{"formula": "BaSbAsO6", "sg": "P312, trigonal", "xc": "MACE-MPA-0 (machine-learned potential)", "formation energy [eV/atom]": -1.99}
{"formula": "Al2NiRu4W", "sg": "R-3m, rhombohedral", "xc": "hybrid DFT (HSE06)", "density of states within about 0.2 eV of the Fermi level [states/eV per atom]": 0.455}
{"formula": "NiCu3PdSc", "sg": "R3m, rhombohedral", "case": "+1% biaxial strain parallel to (0001)", "xc": "DFT (r2SCAN)", "strain normal to the (0001) plane [%]": -0.856}
{"formula": "Al3Ag4La2Si", "sg": "P-4m2, tetragonal", "xc": "DFT (r2SCAN)", "volume [Å³/atom]": 21.0}
{"formula": "TbNaO2", "sg": "C2/m, monoclinic", "case": "P2/m-ordered, unlike-pair fraction 50%", "xc": "hybrid DFT (HSE06)", "largest spin moment on one atom [μB]": 5.881}
{"formula": "ordered Zr1.5Ti1.5CN2", "sg": "Pmm2, orthorhombic", "case": "under uniaxial strain of +1.2% in the [010] direction", "xc": "DFT (r2SCAN)", "lattice constant a [Å]": 3.147, "lattice constant b [Å]": 4.531, "lattice constant c [Å]": 9.450, "density [g/cm³]": 6.128, "mean distance to the nearest neighbour [Å]": 2.187, "shortest distance from N to its first shell of neighbours [Å]": 2.140}
{"formula": "Ni2CoTiGe2", "sg": "P4mm, tetragonal", "xc": "DFT (r2SCAN)", "remark": "doubtful", "formation energy [eV/atom]": -0.29}
{"formula": "Ti2YLiO6", "sg": "R3, rhombohedral", "xc": "hybrid DFT (HSE06)", "remark": "doubtful", "hole mass (harmonic mean over directions) [m_e]": 6.145}
{"formula": "InNbPt2", "sg": "P4/mmm", "xc": "DFT (r2SCAN)", "density [g/cm³]": 14.65, "mean distance to the nearest neighbour [Å]": 2.843, "lattice constant a [Å]": 2.912, "lattice constant c [Å]": 7.991, "mean distance from the In site to its 12 nearest neighbours [Å]": 2.916}
{"formula": "MgPbS2", "sg": "I-42d, tetragonal", "xc": "DFT (r2SCAN)", "density [g/cm³]": 4.349, "mean distance to the nearest neighbour [Å]": 2.554, "lattice constant a [Å]": 6.300, "lattice constant c [Å]": 11.38, "mean distance from the Mg site to its 4 nearest neighbours [Å]": 2.451}
{"formula": "ordered Cs0.5Rb0.5CaSb", "sg": "P4mm, tetragonal", "case": "lattice fixed to that of CsRbCa2Bi2", "xc": "DFT (PBEsol)", "remark": "doubtful", "hole mass (harmonic mean over directions) [m_e]": 2.615}
{"formula": "Fe4Co3PdB4", "sg": "Amm2", "xc": "PET-OMat-S (machine-learned potential)", "bulk modulus [GPa]": 223}
{"formula": "Nb2O5", "sg": "Pmma, orthorhombic", "xc": "WC", "calculated band gap [eV]": 1.19, "expt.": "Nb2O5 (orthorhombic, Pbam): band gap = 3.5 eV"}
{"formula": "C2H6N4Se2", "sg": "P21/c, monoclinic", "xc": "HSE06+D3", "lattice constant a [Å]": 6.310, "lattice constant b [Å]": 4.755, "lattice constant c [Å]": 11.99, "density [g/cm³]": 2.525, "mean distance to the nearest neighbour [Å]": 1.181, "β of the conventional cell [°]": 116.8}
{"formula": "Bi3O4I", "sg": "P4/mmm, tetragonal", "xc": "DFT (r2SCAN)", "hole mass (harmonic mean over directions) [m_e]": 2.209, "shear modulus (Hill average) [GPa]": 35.45, "Young's modulus (Hill average) [GPa]": 90.48, "elastic constant C11 [GPa]": 147.2, "elastic constant C12 [GPa]": 77.04}
{"formula": "OsSbP", "sg": "Pmn21, orthorhombic", "xc": "DFT-LDA", "remark": "doubtful: it includes the strain energy of another functional's geometry", "formation energy [eV/atom]": -0.26}